non-crystalline In–Ga–Zn oxide with [In]:[Ga]:[Zn] = 1:4:1, O atom (bonded to 3 Ga; 3.02 Å from the defect) at interstitial H (charge +1; as a hydroxyl; nearest metals Ga at 2.4 Å, Ga at 2.4 Å, Ga at 2.8 Å, Zn at 2.9 Å and Ga at 3.0 Å) by r2SCAN meta-GGA (remark: such values missed their lab check; a learned potential made the glass; the sign means little, as η is near 1) -> ¹⁷O NMR quadrupolar coupling parameter C_Q 3.21 MHz, electric-field-gradient (EFG) asymmetry η 0.99
non-crystalline In–Ga–Zn oxide with [In]:[Ga]:[Zn] = 2:1:3, O atom (bonded to 3 In and 1 Zn; 2.94 Å from the defect) at interstitial H (charge -1; as H on metal; nearest metals In at 1.8 Å, Zn at 2.4 Å, Zn at 2.5 Å, In at 2.8 Å and Zn at 3.0 Å) by LAK on r2SCAN geometries (remark: such values missed their lab check; a learned potential made the glass; usually not the lowest form at this charge) -> ¹⁷O NMR quadrupolar coupling parameter C_Q 3.09 MHz
interstitial H at the interfaces of Si3N4 on both polar surfaces of Al0.25Ga0.75N, 2.0 Å into the amorphous Si3N4 from interface 2, the N face, (000-1), of Al0.25Ga0.75N against Si3N4, bonded to 1 N at charge +1, bonded to 1 N at charge -1, Fermi level at the VBM of Al0.25Ga0.75N, against H2 molecules by r2SCAN meta-GGA (remark: one site in one model; the defect moves or rebonds away from this site; not checked against measurements) -> E_f (q = +1) -2.95 eV
AlAs in F-43m, recoiling Al atom, bonded to 4 As, 144-atom cell at 0 K, kicked about 3° off [100], 53° from pointing at a bonded neighbour, on a line that passes 1.8 Å from the As atom 4.3 Å ahead, one trajectory after a recoil of 24.8 eV by r2SCAN molecular dynamics -> distance of the primary knock-on atom (PKA) from its initial position at 405.93 fs 4.48 angstrom, distance of the primary knock-on atom (PKA) from its initial position at 610.46 fs 5.68 angstrom, distance of the primary knock-on atom (PKA) from its initial position at 912.38 fs 5.44 angstrom
tetragonal GeO2, substitutional Ag on the Ge site (Ag_Ge), charge -1, spin 1, about D2h symmetry, nucleus: Ge with 6 O at 1.82 to 1.92 Å, 3.46 Å from the atom with the most spin, mean of 4 alike by PBEsol on HSE06 geometries -> nuclear quadrupole coupling constant CQ of ⁷³Ge 27.9 MHz, spin-up minus spin-down electron count in the atom's Voronoi cell 0.004 electrons
gallium zinc oxide (amorphous, 2 Ga per 1 Zn), O atom (neighbours Ga at 1.83 Å (which has 4 O), Ga at 1.86 Å (4 O), Zn at 1.89 Å (4 O)), defect-free, quenched sample 5 by HSE06 ΔSCF on r2SCAN geometries (remark: not checked against measurements; a learned potential made the glass) -> O 1s binding energy relative to the average for oxygen in the defect-free film 0.14 eV
the second transition state in the aqueous cleavage of the Si-N bond of Si(CH3)2(NH2)-NHSiH3 (a cluster model of SiCN) by H3PO4 with H3O⁺, 3 further explicit waters, etchant at 1 mol/L, its parts already together, associative path; at this point: H transfer by ωB97M-V/SMD//B3LYP-D4 -> Wiberg bond order (WBO) of the silicon–nitrogen bond to the leaving group 0.69, charge of the central Si in Knizia's intrinsic atomic orbital scheme 1.57 e, IAO charge q(N) of the leaving atom -1.08 e
gas-phase conversion of NbH2F3 to NbH3F2 via protonolysis by H2 with release of HF by transition-state theory with Eckart tunneling on ωB97M-V//ωB97X-D3(BJ) (remark: this method missed its lab check on rates) -> log10 of the per-collision reaction probability at 100 °C in the high-pressure limit -20.1, log10 of the per-collision reaction probability at 200 °C in the high-pressure limit -16.6, log10 of the per-collision reaction probability at 300 °C in the high-pressure limit -14.3, log10 of the per-collision reaction probability at 400 °C in the high-pressure limit -12.7